DFT results

Within rev-vdW-DF2 on r2SCAN+rVV10 geometries, one CH4 molecule in densified SiO2 glass (bottleneck of one cell, ring = 7 Si + 7 O, d(bottleneck center–nearest atom) = 1.84 Å in the unperturbed host, guest–host d_min = 1.82 Å for H···O) (remark: not checked against measurements; the glass is a bond-switching model) is found to have a permeation energy barrier ΔE_perm (top of the easiest pathway through the glass, with the free gas as zero) of 2.89 eV and a diffusion energy barrier ΔE_diff (top of the easiest pathway through the glass, with the lowest-energy site as zero) of 2.68 eV.